Computed values

1. hexagonal Ti3Co2Au3 in P-62m, hexagonal: EAM (force field) shear modulus (Hill average) 34.44 GPa, Young's modulus (Hill average) 94.90 GPa, elastic constant C11 168.8 GPa, elastic constant C12 112.4 GPa, elastic constant C13 108.3 GPa, elastic constant C33 167.8 GPa